Simulation summary

With HSE06 on r²SCAN geometries, we obtain for the nearest metal to an H on metal at an O vacancy holding one H (charge -1; with two electrons trapped on metals) in amorphous multicomponent oxide with In, Ga and Zn cations in a mole ratio of 4:1:1 (remark: such values missed their lab check, which had only other elements; a learned potential made the glass; most sites may ionize in a larger cell; some sites aren't minima in HSE06; some sites include a lasting rearrangement of the glass; most sites are probably less stable than at charge +1) a mean abs(C_Q) of ¹¹⁵In over 13 sites where the atom is In of 284 MHz, a minimum magnitude of the ¹¹⁵In quadrupolar coupling constant C_Q over 13 In sites of 97 MHz, a ¹¹⁵In C_Q magnitude (max. of 13 In sites) of 475 MHz, a 1σ scatter of absolute ¹¹⁵In C_Q values over 13 sites occupied by In of 121 MHz, a mean absolute value of C_Q(In-115) over the 4 sites bonded to 4 O plus 1 H of 312 MHz and a mean absolute value of C_Q(In-115) over the 8 sites bonded to 5 O plus 1 H of 254 MHz.